{"compound": "ReSTe", "space_group": "R3m", "method": "r2SCAN+rVV10", "formation energy from the elements [eV/atom]": -0.1}
{"compound": "GaAlInAs₃", "space_group": "C222₁", "method": "DFT (r2SCAN)", "remark": "doubtful: it includes the strain energy of another functional's geometry", "formation energy from the elements [eV/atom]": -0.5}
{"compound": "ordered Mg₀.₅Zn₀.₅Se", "space_group": "P3m1", "method": "DFT (PBE)", "formation energy from the elements [eV/atom]": -1.0}
{"compound": "AlInCdO₄", "space_group": "R3m", "method": "DFT (PBEsol)", "formation energy from the elements [eV/atom]": -1.9}